DFT results

Ba8InRh7F40 (barium indium rhodium fluoride) [P-1], (11-2) facet by r²SCAN => surface energy per unit area 0.68 J/m2